rev-vdW-DF2 run on solid C7H16BN (SMILES [BH3-][N+]12CCC(CC1)CC2), molecular crystal, space group P213, 4 formula units per primitive cell finished: mean r(B–N) = 1.604 Å, minimum intermolecular B–H distance = 2.86 Å, intermolecular d_min(H···H) = 2.21 Å, minimum intermolecular C–H distance = 2.95 Å